Computed values

RPBE against the same mixture relaxed again predicts that O$_{3}$PbTc in Fd-3m (compare: mixture) has a RPBE energy relative to the mixture of competing phases of 44 meV atom⁻¹.
RPBE against the same mixture relaxed again gives wurtzite-stannite Cu$_{2}$MgSe$_{4}$Si (compare: mixture) a RPBE energy relative to the mixture of competing phases of 10 meV atom⁻¹.
RPBE against the same mixture relaxed again predicts that Zr4CoCu in P4/mcc (compare: mixture) has a RPBE energy relative to the mixture of competing phases of -18 meV atom⁻¹.
RPBE against the same mixture relaxed again gives low-pressure BMg$_{3}$N$_{3}$ (compare: mixture) a RPBE energy relative to the mixture of competing phases of 16 meV atom⁻¹.
RPBE against the same mixture relaxed again gives Fe$_{2}$Si$_{3}$Y$_{3}$ in Cmcm (compare: mixture) a RPBE energy relative to the mixture of competing phases of -21 meV atom⁻¹.
RPBE against the same mixture relaxed again gives scheelite GeHfO$_{4}$ (compare: mixture) a RPBE energy relative to the mixture of competing phases of -9 meV atom⁻¹.
RPBE against the same mixture relaxed again gives Al$_{7}$Ta$_{4}$Ti$_{2}$ in R-3m (compare: mixture) a RPBE energy relative to the mixture of competing phases of 44 meV atom⁻¹.
RPBE against the same mixture relaxed again predicts that AsCuSe in Pnma (compare: mixture) has a RPBE energy relative to the mixture of competing phases of -23 meV atom⁻¹.
RPBE against the same mixture relaxed again gives SiW in P4/nmm (compare: mixture) a RPBE energy relative to the mixture of competing phases of -1 meV atom⁻¹.
RPBE against the same mixture relaxed again predicts that Ti5Ge4 in Pnma (compare: mixture) has a RPBE energy relative to the mixture of competing phases of -15 meV atom⁻¹.
RPBE against the same mixture relaxed again predicts that AlC$_{2}$Zr$_{3}$ MAX phase (compare: mixture) has a RPBE energy relative to the mixture of competing phases of 0.0 meV atom⁻¹.
RPBE against the same mixture relaxed again predicts that MnScSi$_{2}$ in Pbam (compare: mixture) has a RPBE energy relative to the mixture of competing phases of -3 meV atom⁻¹.
RPBE against the same mixture relaxed again predicts that Co$_{2}$Hf$_{3}$Si$_{3}$ in Cmcm (compare: mixture) has a RPBE energy relative to the mixture of competing phases of 6 meV atom⁻¹.
RPBE against the same mixture relaxed again predicts that Sr2Ag2Sn in C2/c (compare: mixture) has a RPBE energy relative to the mixture of competing phases of 9 meV atom⁻¹.
RPBE against the same mixture relaxed again gives Ag$_{5}$Ca$_{3}$ in P-62m (compare: mixture) a RPBE energy relative to the mixture of competing phases of 16 meV atom⁻¹.
RPBE against the same mixture relaxed again predicts that L12 Co$_{3}$Ti (compare: mixture) has a RPBE energy relative to the mixture of competing phases of -44 meV atom⁻¹.
RPBE against the same mixture relaxed again gives Ni$_{2}$Si$_{3}$ in P6$_{3}$/mmc (compare: mixture) a RPBE energy relative to the mixture of competing phases of 16 meV atom⁻¹.
RPBE against the same mixture relaxed again predicts that Pd$_{5}$Sr$_{4}$Zn$_{3}$ in P-6m2 (compare: mixture) has a RPBE energy relative to the mixture of competing phases of 42 meV atom⁻¹.
RPBE against the same mixture relaxed again predicts that Zr8SnSi7 in P-1 (compare: mixture) has a RPBE energy relative to the mixture of competing phases of 51 meV atom⁻¹.
RPBE against the same mixture relaxed again predicts that Ta4AlC3 in P63/mmc (compare: mixture) has a RPBE energy relative to the mixture of competing phases of 1 meV atom⁻¹.
RPBE against the same mixture relaxed again predicts that BHf$_{5}$N$_{4}$ in I4/m (compare: mixture) has a RPBE energy relative to the mixture of competing phases of 1 meV atom⁻¹.
RPBE against the same mixture relaxed again predicts that HfSi$_{2}$Ta$_{3}$ in Fmm2 (compare: mixture) has a RPBE energy relative to the mixture of competing phases of 33 meV atom⁻¹.
RPBE against the same mixture relaxed again gives CaCu$_{3}$Ir$_{4}$O$_{12}$ in Im-3 (compare: mixture) a RPBE energy relative to the mixture of competing phases of 77 meV atom⁻¹.
RPBE against the same mixture relaxed again predicts that Bi$_{3}$Ca$_{2}$Sr$_{3}$ in P6$_{3}$/mcm (compare: mixture) has a RPBE energy relative to the mixture of competing phases of 9 meV atom⁻¹.